Calculated properties

* the gas-phase reaction SiMe3(NHMe) → SiHMe3 + HN=CH2: ωB97M(2)//PBE0-D3(BJ) (remark: not checked against measurements) ΔH‡_298K for a single step 341.4 kJ/mol
* the gas-phase addition MoO2F2 + SiH4 → MoO(SiH3)(OH)F2: CCSD(T)//ωB97X-D3(BJ) (remark: not checked against measurements; its basis overbinds saddles with such heavy atoms, so the barrier is probably too low) activation enthalpy at 298 K relative to the separated reactants on the singlet surface 165.3 kJ/mol
* the gas-phase reaction HfCl4 + HOSiH2OSiH2OH → Hf(OSiH2OSiH2OH)Cl3 + HCl, second reactant: a molecular model of a pair of neighbouring silanols; surface modeled: silica: CCSD(T)//ωB97X-D3(BJ) (remark: not checked against measurements; the saddle lies below the separated products; a proton relay through the neighboring OH wasn't searched, and can be far lower; another of the model's groups binds in the highest saddle, which may lie too low; its basis overbinds saddles with such heavy atoms, so the barrier is probably too low) activation enthalpy at 298 K relative to the separated reactants on the singlet surface -70.3 kJ/mol
* gas-phase reaction MoOF4 + Si(OOH)(OSiH3)3 → MoO(OOSi(OSiH3)3)F3 + HF, second reactant: a molecular model of a hydroperoxide; surface modeled: silica: ωB97M-V//ωB97X-D3(BJ) (remark: not checked against measurements; another of the model's groups binds in the highest saddle, which may lie too low) activation enthalpy at 298 K relative to the separated reactants on the singlet surface 24.2 kJ/mol
* gas-phase reaction NiCp2 + NH3 → NiCp(NH2) + CpH: PBE0-D3(BJ) (remark: not checked against measurements; the barrier from the reactants' complex may be much higher) single-step enthalpy of the transition state relative to separated reactants at 298 K 124.5 kJ/mol, entropy change from separated reactants to the transition state of one step (298 K, 1 bar) -125 J/(mol K)
* the gas-phase protolysis WCl5 + HI → WCl4I + HCl: r²SCAN-D4//ωB97X-D3(BJ) (remark: the same calculation in ωB97M-V missed its lab check on activation energies; strong spin-orbit coupling is left out) activation enthalpy ΔH‡ at 298 K for the doublet pathway from isolated reactants 3.9 kJ/mol
* gas-phase reaction Ti(MeCp)Et3 → Ti(MeCp)HEt2 + C2H4: PBE0-D3(BJ) (remark: not checked against measurements) ΔH‡_298K for a single step 141.5 kJ/mol, activation entropy ΔS‡ at T = 298 K and p = 1 bar for a single step -15 J/(mol K)
* gas-phase reaction Pb(OEt)4 → PbH(OEt)3 + MeCHO: r²SCAN-D4//PBE0-D3(BJ) (remark: not checked against measurements) ΔH‡_298K for a single step 152.7 kJ/mol
* oxidative addition Pt(CH$_{3}$)$_{2}$(CO)$_{2}$(g) + HCl(g) → PtH(CH$_{3}$)$_{2}$Cl(CO)$_{2}$(g): PBE0-D3(BJ)//ωB97X-D3(BJ) (remark: the same calculation in ωB97M-V missed its lab check on activation energies) activation enthalpy at 298 K relative to the separated reactants on the singlet surface 155.3 kJ/mol
* the gas-phase abstraction ZnCl2 + SiH3 → ZnCl + SiH3Cl: ωB97M-V//ωB97X-D3(BJ) (remark: this method missed its lab check on activation energies) activation enthalpy ΔH‡ at 298 K for the doublet pathway from isolated reactants 5.5 kJ/mol
* gas-phase reaction Si(nPr)(OMe)3 + HF → Si(nPr)F(OMe)2 + MeOH: PBE0-D3(BJ) (remark: not checked against measurements; the barrier from the reactants' complex may be much higher) single-step enthalpy of the transition state relative to separated reactants at 298 K 47.1 kJ/mol, entropy change from separated reactants to the transition state of one step (298 K, 1 bar) -166 J/(mol K)
* the gas-phase ligand exchange AlH(CH3)2 + BCl3 → AlH(CH3)Cl + BCl2CH3: r²SCAN-D4//ωB97X-D3(BJ) (remark: not checked against measurements) activation enthalpy at 298 K relative to the separated reactants on the singlet surface -3.0 kJ/mol
* gas-phase reaction CH3CH2SH + cyclo[CH2SiH2CH2SiH2] → CH3CH2SSiH2CH2SiH2CH3, second reactant: a molecular model of a carbosilane ring of two Si; surface modeled: a low-k organosilicate: PW6B95-D3(BJ)//ωB97X-D3(BJ) (remark: not checked against measurements) activation enthalpy at 298 K relative to the separated reactants on the singlet surface 158.6 kJ/mol
* the gas-phase reaction W(NtBu)2(OiPr)2 → W(NtBu)2H(OiPr) + Me2CO: ωB97M-V//PBE0-D3(BJ) (remark: not checked against measurements) ΔH‡_298K for a single step 153.0 kJ/mol, Gibbs activation energy of the one-step reaction at 298 K and 1 bar 153 kJ/mol, Gibbs activation energy of the one-step reaction at 500 K and 1 bar 153 kJ/mol, Gibbs activation energy of the one-step reaction at 700 K and 1 bar 152 kJ/mol
* the gas-phase reaction SiF3(NHiPr) → SiF3(NH2) + propene: ωB97M(2)//PBE0-D3(BJ) (remark: not checked against measurements) ΔH‡_298K for a single step 301.1 kJ/mol
* the gas-phase reaction HN(CH3)2 + Si(NH2)(OSiH3)3 → NH3 + Si(OSiH3)3(N(CH3)2), second reactant: a molecular model of an amino group on oxide; surface modeled: silicon oxynitride: ωB97M-V//ωB97X-D3(BJ) (remark: not checked against measurements; part of the path wasn't followed, so the barrier may be higher) activation enthalpy at 298 K relative to the separated reactants on the singlet surface 87.3 kJ/mol
* the gas-phase reaction HfCpCl3 + Si(OCH3)(OSiH3)3 → Hf(CH3O)CpCl2 + SiCl(OSiH3)3, second reactant: a molecular model of a methoxy group; surface modeled: silica: PW6B95-D3(BJ)//ωB97X-D3(BJ) (remark: not checked against measurements; the saddle lies below the separated products; another of the model's groups binds in the highest saddle, which may lie too low) activation enthalpy at 298 K relative to the separated reactants on the singlet surface 12.2 kJ/mol
* gas-phase oxidative addition MoCp2 + CH4 → MoH(CH3)Cp2: PBE0-D3(BJ)//ωB97X-D3(BJ) (remark: the same calculation in ωB97M-V missed its lab check on activation energies) activation enthalpy at 298 K relative to the separated reactants on the singlet surface 51.8 kJ/mol
* gas-phase reaction Co(tmeda)Cl2 → Co(CH3N(CH2)CH2CH2N(CH3)CH3)Cl + HCl, tmeda: tetramethylethylenediamine: CCSD(T)//ωB97M-V (remark: the same calculation in ωB97M-V missed its lab check on main-group barriers; the saddle lies below the separated products; a bond opens before this saddle, over an unknown barrier) activation enthalpy ΔH‡ at 298 K, one step 233.4 kJ/mol
* gas-phase reaction AsH2(tBu) + H2O → AsH(tBu)(OH) + H2: CCSD(T)//PBE0-D3(BJ) (remark: not checked against measurements; the barrier from the reactants' complex may be much higher) single-step enthalpy of the transition state relative to separated reactants at 298 K 239.8 kJ/mol
* the gas-phase reaction Hf(N(CH3)2)3Cp + cyclo[CH2SiH2CH2SiH2] → Hf(CH2SiH2CH2SiH2N(CH3)2)(N(CH3)2)2Cp, second reactant: a molecular model of a carbosilane ring of two Si; surface modeled: a low-k organosilicate: r²SCAN-D4//ωB97X-D3(BJ) (remark: not checked against measurements; another of the model's groups binds in the highest saddle, which may lie too low) activation enthalpy at 298 K relative to the separated reactants on the singlet surface 53.4 kJ/mol
* gas-phase oxidative addition Rh(C2H4)(acac) + SiH2Cl2 → Rh(SiH2Cl)(C2H4)(acac)Cl, acac: acetylacetonate: PW6B95-D3(BJ)//ωB97X-D3(BJ) (remark: the same calculation in ωB97M-V missed its lab check on activation energies) activation enthalpy at 298 K relative to the separated reactants on the singlet surface -88.6 kJ/mol
* gas-phase reaction La(OEt)3 + H2O → La(OH)(OEt)2 + EtOH: PBE0-D3(BJ) (remark: not checked against measurements; the saddle lies below the separated products; the reactants first form a complex; the barrier from the reactants' complex may be much higher) single-step enthalpy of the transition state relative to separated reactants at 298 K -64.9 kJ/mol, entropy change from separated reactants to the transition state of one step (298 K, 1 bar) -157 J/(mol K)
* gas-phase protolysis Ru(C2H5)Cp(CO)2 + N2H4 → Ru(NH2NH)(C2H5)(CO)2 + CpH: ωB97M-V//ωB97X-D3(BJ) (remark: this method missed its lab check on activation energies; the saddle lies below the separated products; part of the path wasn't followed, so the barrier may be higher) activation enthalpy at 298 K relative to the separated reactants on the singlet surface 109.1 kJ/mol